Calculated properties

Compound, Case, Theory, Remark, Result
β-Si₃N₄(0001) functionalized with NH₂ at 6.0/nm² and NH at 6.0/nm², "band of the N-H stretch of weakly hydrogen-bonded NH2 bonded to Hf and Si (the higher in wavenumber of 2 such; one mode per cell) at the reacting site after the step N-HfCl3* + NH3 → N-HfCl2(NH2)* + HCl (earlier: HfCl4 binds at N-H and loses Cl as HCl), in-plane cell area of 1.5 nm²", GGA-PBEsol, not checked against measurements; the product may have lower forms, IR intensity per cell from the dynamic dipole normal to the surface 17 km/mol
clean β-Ga₂O₃(010) surface, "ligand transfer O* + NbF5 → O-NbF4* + F*, which hands F to a top Ga atom (originally bonded to 3 O), surface area of 1.37 nm² per cell", rev-vdW-DF2//r²SCAN+rVV10, "not checked against measurements; a higher saddle may lie on the way; the saddle may be that of another motion; the surface is metastable, as it has a lower form", transition-state energy vs. reactants at infinite separation -2.72 eV; reverse reaction barrier 1.00 eV